{"formula": "Zn2SO", "sg": "Pm", "experiment": "ZnO0.5S0.5 (alloy): band gap 2.6 eV (films by pulsed laser deposition and ALD)", "xc": "DFT-HSE06", "calculated band gap [eV]": 2.17}
{"formula": "Mg3O4Zn", "sg": "Cmmm", "case": "(001) biaxial strain, ε∥ = +2%, ε⊥ = 0", "xc": "DFT-HSE06", "calculated band gap [eV]": 4.90}
{"formula": "Cd3Se2Te2Zn", "sg": "Amm2", "xc": "RS-DDH", "calculated band gap [eV]": 1.37}
{"formula": "Mo3N4V", "sg": "P-3m1", "xc": "LDA (VWN)", "calculated band gap [eV]": 0.00}
{"formula": "AgIn3P2Te2", "sg": "P-4m2", "xc": "DFT-HSE06", "calculated band gap [eV]": 0.75}
{"formula": "AgClO2Sr2", "sg": "R-3m", "xc": "GW (G0W0 from r2SCAN)", "calculated band gap [eV]": 4.64}
{"formula": "TiSiO4", "sg": "Cmmm", "case": "+3% shear strain between [010] and [001]", "xc": "DFT-HSE06", "calculated band gap [eV]": 2.65}
{"formula": "HfN4RuZr2", "sg": "P-6m2", "case": "in the HfZr2TiN4 lattice", "xc": "DFT-r2SCAN", "calculated band gap [eV]": 0.00}